Computed values

HSE06 predicts that CoPtCu6 (space group P-6m2) has a density of states within about 0.2 eV of the Fermi level of 0.222 states/eV per atom, a spin polarisation near the Fermi level of -7.17 % and a largest spin moment on one atom of 2.051 μB.